DFT results

Formula & Symmetry & System & Theory & Remark & Phonon-limited resistivity at 300 K [μΩ cm] \\
\hline
SrScZn2Ga2 & P-3m1 & on the lattice of SrYZn2Ga2 & PBEsol & - & 27 \\
BaPt2Zn4 & I4/mmm & - & PBEsol & - & 24 \\
IrCu3 & Pm-3m & - & PBEsol & - & 10 \\
Nb6WAl & Cmmm & - & r2SCAN & - & 31 \\
Ta2CuCS2 & P3m1 & - & PBEsol & - & 40 \\
Hf3NbN4 & P-6m2 & - & r2SCAN & - & 56 \\
Nb2TaMo2 & I4/mmm & - & PBEsol & - & 7 \\
TiCuZnGa & Pmmm & on the lattice of TiAuZnGa & r2SCAN & - & 32 \\
AuSiP2 & P-4m2 & - & r2SCAN & - & 49 \\
RuNiGaAl & Pmmm & - & r2SCAN & - & 6 \\
Nb3As & Pm-3n & - & r2SCAN & - & 61 \\
YTi3 & Cmcm & on the lattice of ScTi3 & PBEsol & - & 60 \\
Nb3Mo3AgAl & Pmm2 & - & PBEsol & doubtful & 107 \\
WAl3 & Pmm2 & - & PBEsol & - & 21 \\
YCu4Al & F-43m & on the lattice of ScCu4Al & PBEsol & doubtful & 39 \\
SrYZn2Si2 & P-3m1 & - & PBEsol & - & 44 \\
CuO & P42/mmc & - & PBEsol & - & 33 \\
ZrAu5Sb & P4/mmm & - & r2SCAN & - & 34 \\
VZn3Ga3 & R-3m & - & r2SCAN & - & 15 \\
Mg4ZnCu3 & P4/mmm & - & PBEsol & - & 6 \\
Zr5NbN6 & P-6m2 & - & r2SCAN & - & 46 \\
MgZrPdAg & F-43m & - & PBEsol & - & 41 \\
WRu2Ir & Ama2 & - & r2SCAN & - & 18 \\
Au2AgSn & I-4m2 & - & PBEsol & - & 12 \\